Computed values

HSE06 gives Hf2MnFeIr2Al2 in P-4m2 a calculated band gap of 0.00 eV.
r²SCAN predicts that ZrPt6Ag intermetallic in P4/mmm (-1.2% (001) biaxial strain) has a volume of 15.8 Å³ per atom.